DFT results

Formula, Space group, Case, Functional, Result
Y₂Fe₂In, Cmmm, +1.6% biaxial strain parallel to (010), SevenNet-l3i5 (machine-learned potential), strain energy per atom 2.902 meV per atom; half-trace of the in-plane stress tensor (compression negative) 1.343 GPa
MoPd₃Ni, C2/c, -, r2SCAN, avg. NN distance at the Pd site (12 neighbors) 2.714 Å
W₂Ru₇Ir, P3m1, -, HSE06, enthalpy of formation 0.0 eV atom⁻¹
Ti₃Nb₂VGeSi₂, Amm2, -, HSE03, computed band gap Eg 0.0 eV